Calculations on monoclinic LaP2 [P2_1/c, no. 14] with r2SCAN meta-GGA yield a slope of Eg versus pressure of -27.2 meV/GPa, a calculated V(dE_g/dV) of 2.00 eV, a calculated logarithmic volume derivative of the minimum direct bandgap of 0.65 eV and an inverse volume compressibility of 73.5 GPa.
Calculations on ThMgZn4 [P6/mmm] with r2SCAN meta-GGA yield an ωp of 4.23 eV, a root-mean-square Fermi velocity of 5.67 ×10⁵ m/s, an electrical resistivity times electron MFP of 16.7 ×10⁻¹⁶ Ω m², a minimum plasma energy ħω_p of 4.16 eV, an ωp,max of 4.38 eV and a resistivity–mean free path product along the best axis of 15.1 ×10⁻¹⁶ Ω m².
Calculations on tetragonal Sr3GeO5 [P4/ncc, no. 130] with r2SCAN meta-GGA yield an elastic constant C11 of 101 GPa, an elastic constant C12 of -6.3 GPa, an elastic constant C13 of 51.5 GPa, an elastic constant C33 of 146 GPa, an elastic constant C44 of 56.7 GPa and an elastic constant C66 of 32.2 GPa.
Calculations on hexagonal Dy3FeGaS7 [P6_3, no. 173] with r2SCAN meta-GGA (remark: 4f levels left out; 4f moments left out) yield a slope of Eg versus pressure of -17.4 meV/GPa, a calculated V(dE_g/dV) of 1.18 eV, a calculated logarithmic volume derivative of the minimum direct bandgap of 0.38 eV, a fractional change in magnetic moment per fractional change in volume of 0.16 and an inverse volume compressibility of 67.6 GPa.
With r2SCAN meta-GGA, we obtain for orthorhombic Cu2PtGa [Pmmn, no. 59] an imaginary part of the interband dielectric function at 3 eV of 8.4 and an imaginary part of the interband dielectric function at 5 eV of 6.9.
With r2SCAN+rVV10, we obtain for monoclinic C16H6O8Pb2 [C2/m, no. 12] an elastic constant C11 of 47.1 GPa, an elastic constant C12 of 15.8 GPa, an elastic constant C13 of 19.7 GPa, an elastic constant C22 of 55.8 GPa, an elastic constant C23 of 13.2 GPa and an elastic constant C33 of 130 GPa.
Calculations on orthorhombic Zr2CoGe [Pmn2_1, no. 31] with r2SCAN meta-GGA yield a magnetization M of 0.00 μ_B/atom.
Calculations on orthorhombic MgNi5As3 [Cmcm, no. 63] with r2SCAN meta-GGA yield a density of states at the Fermi energy of 0.47 per eV per atom.
With r2SCAN meta-GGA, we obtain for tetragonal ScZrSb [I4/mmm, no. 139] a volume per atom of 23.1 A^3/atom.
With r2SCAN meta-GGA, we obtain for hexagonal LiMg4Ru2H13 [P6_3/mmc, no. 194] a compression modulus of 67 GPa.
Calculations on Zr2RhAu3 [P4mm] with r2SCAN meta-GGA yield a heat of formation of -0.71 eV per atom.
Calculations on tetragonal La2FeCoSi2 [P-4m2, no. 115] with r2SCAN meta-GGA yield an absorption cross section per unit volume of a small sphere in water from 400 to 700 nm of 15 μm²/μm³ and an absorption cross section per unit volume of a small sphere in water from 700 to 1350 nm of 5.5 μm²/μm³.